Simulation summary

Y5Co2Si [#69], iron on the cobalt site (Fe_Co) (site 1 of 2), 1-in-8 replacement
functional: GGA-PBEsol
energy of substitution: 0.45 eV

La4YSc3O12 [#2]
functional: GGA-PBEsol
direction-averaged hole mass mh (harmonic mean): 1.460 m₀
excess enthalpy over a mechanical mixture of Pnma LaScO3 and Pnma LaYO3: 11.60 meV/atom